Simulation summary

NiRhP (P-62m) | r2SCAN | Ni-site V_zz: -1.92 ×10²¹ V/m² | asymmetry parameter η of the Ni EFG tensor: 0.01 | magnitude of the Ni quadrupole coupling constant: 7.52 MHz | frequency of the uppermost Ni NQR line: 3.76 MHz | Rh-site V_zz: -2.85 ×10²¹ V/m² | asymmetry parameter η of the Rh EFG tensor: 0.33
Y2CoC (Immm) | r²SCAN+rVV10 | Y-site V_zz: 5.82 ×10²¹ V/m² | asymmetry parameter η of the Y EFG tensor: 0.55 | Co-site V_zz: -14.6 ×10²¹ V/m² | asymmetry parameter η of the Co EFG tensor: 0.28 | magnitude of the Co quadrupole coupling constant: 149 MHz | frequency of the uppermost Co NQR line: 31.6 MHz
C₁₄H₈N₄S₂ (P2₁/c) | r²SCAN+rVV10 | S-site V_zz: 17.8 ×10²¹ V/m² | asymmetry parameter η of the S EFG tensor: 0.82 | magnitude of the S quadrupole coupling constant: 29.9 MHz | frequency of the uppermost S NQR line: 16.5 MHz
InGaZrBr₆ (P3̄1c) | r²SCAN+rVV10 | In-site V_zz: 0.95 ×10²¹ V/m² | asymmetry parameter η of the In EFG tensor: 0.00 | magnitude of the In quadrupole coupling constant: 17.8 MHz | frequency of the uppermost In NQR line: 2.96 MHz | Ga-site V_zz: 0.70 ×10²¹ V/m² | asymmetry parameter η of the Ga EFG tensor: 0.00
skutterudite CeFe₄P₁₂ | r2SCAN | Ce-site V_zz: 0.00 ×10²¹ V/m² | Fe-site V_zz: 1.93 ×10²¹ V/m² | asymmetry parameter η of the Fe EFG tensor: 0.00 | P-site V_zz: -5.94 ×10²¹ V/m² | asymmetry parameter η of the P EFG tensor: 0.54
MnZn₆Ga (Amm2) | r2SCAN | Mn-site V_zz: -0.77 ×10²¹ V/m² | asymmetry parameter η of the Mn EFG tensor: 0.17 | magnitude of the Mn quadrupole coupling constant: 6.14 MHz | frequency of the uppermost Mn NQR line: 1.83 MHz | Ga-site V_zz: 3.01 ×10²¹ V/m² | asymmetry parameter η of the Ga EFG tensor: 0.30
PdAu₆Zn (I4/mmm) | r2SCAN | Pd-site V_zz: -5.70 ×10²¹ V/m² | asymmetry parameter η of the Pd EFG tensor: 0.00 | magnitude of the Pd quadrupole coupling constant: 91.0 MHz | frequency of the uppermost Pd NQR line: 27.3 MHz | Zn-site V_zz: 0.19 ×10²¹ V/m² | asymmetry parameter η of the Zn EFG tensor: 0.00
HfRh3Al2 (P4/mmm) | r2SCAN | Hf-site V_zz: -14.5 ×10²¹ V/m² | asymmetry parameter η of the Hf EFG tensor: 0.00 | magnitude of the Hf quadrupole coupling constant: 1180 MHz | frequency of the uppermost Hf NQR line: 253 MHz | Al-site V_zz: -0.29 ×10²¹ V/m² | asymmetry parameter η of the Al EFG tensor: 0.00